Calculated properties

At the DFT (PBEsol) level, the (10-10) surface of MnNiSe2 [P-3m1] (6.3 Å film) shows a density of states within about 0.2 eV of the Fermi level of 0.508 states/eV per atom, a spin polarisation near the Fermi level of 13.39 % and a largest spin moment on one atom of 3.555 μB.
At the BEEF-vdW level, the (001) surface of Hf2TiC2 [C2/m] (17.6 Å film) shows a density of states within about 0.2 eV of the Fermi level of 0.473 states/eV per atom.
According to mTASK, the (0 0 1) TiIn surface [Pmma] (10.2 Å film) has a density of states within about 0.2 eV of the Fermi level of 1.097 states/eV per atom.
According to DFT (PBEsol), the (010) surface of Zr3Ti2N5 [Immm] (4.4 Å film) (remark: doubtful) has a density of states within about 0.2 eV of the Fermi level of 0.451 states/eV per atom.
According to r2SCAN+SOC, the (1 1 0) LaYAgCu surface [F$\bar{4}$3m] (12.7 Å film) has a density of states within about 0.2 eV of the Fermi level of 0.847 states/eV per atom.
According to DFT (PBEsol), the (10$\bar{1}$0) Bi$_{2}$AsTe surface [R$\bar{3}$m] (7.8 Å film) (remark: doubtful) has a density of states within about 0.2 eV of the Fermi level of 0.470 states/eV per atom.
According to DFT (PBEsol), the (1 1 0) MnP-type VS surface (8.3 Å film) has a density of states within about 0.2 eV of the Fermi level of 0.920 states/eV per atom.
According to HSE03, the (11$\bar{2}$0) Y$_{4}$CuZn$_{2}$Ga surface [R$\bar{3}$m] (7.4 Å film) has a density of states within about 0.2 eV of the Fermi level of 0.743 states/eV per atom.
At the DFT (PBEsol) level, the (0 0 1) TaNb$_{11}$ surface [Immm] (14.8 Å film) shows a density of states within about 0.2 eV of the Fermi level of 1.123 states/eV per atom.
According to DFT-LDA, the (1 1 0) Ir$_{2}$ZnAl surface [Fm$\bar{3}$m] (10.6 Å film) (remark: doubtful) has a density of states within about 0.2 eV of the Fermi level of 0.527 states/eV per atom.
At the BLYP level, the (0 0 1) VB$_{3}$ surface [C2/m] (11.0 Å film) shows a density of states within about 0.2 eV of the Fermi level of 0.488 states/eV per atom.
According to r2SCAN meta-GGA, the (1 0 0) LaRhNiSnSb surface [P4/nmm] (4.4 Å film) has a density of states within about 0.2 eV of the Fermi level of 0.603 states/eV per atom.
According to DFT-LDA, the (1 0 0) Ti$_{2}$PtAl$_{3}$ surface [Cmmm] (9.5 Å film) has a density of states within about 0.2 eV of the Fermi level of 0.762 states/eV per atom.
According to AM05, the (1 1 0) RuCoGaGe surface [F$\bar{4}$3m] (4.2 Å film) has a density of states within about 0.2 eV of the Fermi level of 1.290 states/eV per atom, a spin polarisation near the Fermi level of -54.37 % and a largest spin moment on one atom of 0.778 μB.
According to v2-sregTM, the (100) surface of Zr2Co2Sn [Cmmm] (7.8 Å film) has a density of states within about 0.2 eV of the Fermi level of 0.771 states/eV per atom.
At the HISS level, Ag$_{4}$Cu$_{3}$ [I4mm] shows a density of states within about 0.2 eV of the Fermi level of 0.224 states/eV per atom.
According to TM, a nanosheet of TaSn$_{3}$S$_{2}$Se$_{6}$ [P2/m] (2 layers) has a density of states within about 0.2 eV of the Fermi level of 0.157 states/eV per atom.
According to TM, HoAu2 [I4/mmm] (remark: doubtful) has a density of states within about 0.2 eV of the Fermi level of 2.039 states/eV per atom, a mean Fermi velocity of 1.312 10⁵ m/s and a spin polarisation near the Fermi level of -84.19 %.
At the PBEsol+D3 level, the (1 0 0) AuGa surface [Pnma] (6.1 Å film) shows a density of states within about 0.2 eV of the Fermi level of 0.362 states/eV per atom.
According to HSEsol, WAg [Cmme] has a density of states within about 0.2 eV of the Fermi level of 0.387 states/eV per atom and a mean Fermi velocity of 6.648 10⁵ m/s.
According to DFT (PBEsol), ordered Ba$_{0.5}$Sr$_{0.5}$ [Fd$\bar{3}$m] has a density of states within about 0.2 eV of the Fermi level of 1.594 states/eV per atom and a mean Fermi velocity of 2.220 10⁵ m/s.
According to r2SCAN meta-GGA, SrRh$_{2}$Sn$_{2}$ [I4/mmm] has a density of states within about 0.2 eV of the Fermi level of 0.375 states/eV per atom.
According to DFT (PBEsol), the (10$\bar{1}$0) Sc$_{6}$IrSb$_{2}$ surface [P$\bar{6}$2m] (13.2 Å film) has a density of states within about 0.2 eV of the Fermi level of 1.208 states/eV per atom.
According to HISS, the (0 1 0) Pd$_{3}$AgTe surface [P2$_{1}$/m] (7.1 Å film) has a density of states within about 0.2 eV of the Fermi level of 0.281 states/eV per atom.